Calculated properties

| formula | theory | dipole moment [D] |
|---|---|---|
| gaseous Nb(SiHClF)F4 | ωB97X-D3(BJ) | 1.13 |
| gaseous SiHI2SiCl3 | ωB97X-D3(BJ) | 0.84 |